DFT results

According to r2SCAN molecular dynamics, one impact of a neutral 8 eV He atom on bare W(100) surface (incident along the normal, on a line that passes 1.86 Å from W at the top and 1.91 Å from W at the top, slab at 0 K, depths below the host's highest atom, negative above it) (remark: one trajectory, not a mean) has a r(projectile–nearest atom) at t = 22.8 fs of 1.47 Å, a r(projectile–nearest atom) at t = 26.6 fs of 1.65 Å, a r(projectile–nearest atom) at t = 41.2 fs of 1.78 Å, a r(projectile–nearest atom) at t = 49.7 fs of 2.22 Å, a r(projectile–nearest atom) at t = 53.4 fs of 2.59 Å and a r(projectile–nearest atom) at t = 60.7 fs of 3.57 Å. At the harmonic transition-state theory on rev-vdW-DF2 level, the reaction step from MoOF₄* and SiH₃* to MoOF₃* and SiH₃F* on the Mo(110) facet (remark: this method missed its lab check on barriers) shows a log10 of the site-normalized forward rate constant in s⁻¹ at unit coverages, 200 °C of 8.0, a log10 of the site-normalized forward rate constant in s⁻¹ at unit coverages, 300 °C of 8.9, a log10 of the site-normalized forward rate constant in s⁻¹ at unit coverages, 400 °C of 9.4 and a log10 of the reverse rate constant in s⁻¹ at 300 °C, per site at unit coverages of 2.0.